With r2SCAN, we obtain for Ca5Zr3Ge7TeO28 [Pm] a density of 5.36 g/cm³, an energy above competing phases of 22 meV/atom and a cohesive energy of 5.64 eV/atom.

With r2SCAN+rVV10, we obtain for Mn4Fe3Sb3 [P-3m1] a formation energy of -0.04 eV/atom.

With r2SCAN, we obtain for Ba5B29O4 [C2] a formation energy of -0.91 eV/atom.

Calculations on CuIn2Si2N5 [Pnma] with r2SCAN yield a magnetic moment of 0.00 μB/atom.

With r2SCAN+U, we obtain for orthorhombic MnTiVO$_4$ (manganese titanium vanadium oxide) [Imma, orthorhombic] (remark: the magnetic order is undecided) a largest atomic moment of 4.01 μB, a magnetisation of 0.30 T, a size of the spin polarisation at Fermi level of 100 % and a lead of parallel spins over the best other order of -30 meV per magnetic atom.

With r2SCAN+U, we obtain for monoclinic CuMn(CO$_3$)$_2$ [C2/m, monoclinic] a magnetic moment of 0.40 μB/atom.

With HSE06+D3, we obtain for cubic ordered InSb$_{0.75}$As$_{0.25}$ [P$\bar{4}$3m, cubic] a formation energy of -0.15 eV/atom.

With r2SCAN, we obtain for ZnTiN2 [P21/c] (no spin) a volume of 11.4 Å³/atom.

With BEEF-vdW, we obtain for Mo5P3 [P21/m] (compare: mixture) a formation energy in BEEF-vdW of -0.475 eV per atom, a spread of the formation energy over BEEF-vdW's ensemble of 0.145 eV per atom, a spread of the energy above the mixture of its competing phases of 11 meV per atom and a share of the ensemble in which it lies below the mixture of its competing phases of 2 %.

With r2SCAN, we obtain for cubic Sc-Ir-Zn-Ga compound ScIrZnGa [F$\bar{4}$3m, cubic] a volume of 15.1 Å³/atom.

With r2SCAN+U, we obtain for Mn3Fe3Sc4Ga2O18 [Cm] (remark: the magnetic order is undecided) a largest atomic moment of 3.83 μB, a magnetisation of 0.32 T and a lead of parallel spins over the best other order of -89 meV per magnetic atom.

Calculations on hexagonal FeInO$_3$ with r2SCANh yield a magnetic moment of 0.00 μB/atom.